amorphous Ti92Pb8 oxide by r2SCAN+rVV10 (remark: a learned potential made the glass; this method failed its lab check; its conductivities tend to be low) => Allen-Feldman thermal conductivity at 300 K 1.09 W/(m K), thermal diffusivity at 300 K 0.419 mm²/s
amorphous C58Si16N14H12 at 2.920 g/cm³ by r2SCAN+rVV10 (remark: a learned potential made the glass; the glass is under strong stress; the alloy has partly unmixed; this method failed its lab check; its conductivities tend to be low) => Allen-Feldman thermal conductivity at 300 K 1.45 W/(m K), thermal diffusivity at 300 K 0.686 mm²/s
amorphous Hf–Sc–O–N (33.5 at.% Hf, 5.9 at.% Sc, 30.3 at.% O and 30.3 at.% N) by r2SCAN+rVV10 (remark: a learned potential made the glass; this method failed its lab check; its conductivities tend to be low) => Allen-Feldman thermal conductivity at 300 K 0.797 W/(m K), thermal diffusivity at 300 K 0.326 mm²/s
amorphous Si:H (92 at.% Si and 8 at.% H, mass density 2.414 g cm⁻³) by r2SCAN+rVV10 (remark: a learned potential made the glass; this method failed its lab check; its conductivities tend to be low) => Allen-Feldman thermal conductivity at 300 K 0.740 W/(m K), thermal diffusivity at 300 K 0.415 mm²/s